We ran r2SCAN meta-GGA on Ta2Nb2C5 (#8) (-2.4% isotropic strain within the (001) plane) and found that its longest distance from C to its first shell of neighbours is 2.355 Å and its strain normal to the (001) plane is 1.638 %.
When Mn2Co5Pt (#99) (+2% isotropic strain within the (110) plane) is calculated with DFT (PBEsol), the volume is 12 Å³/atom.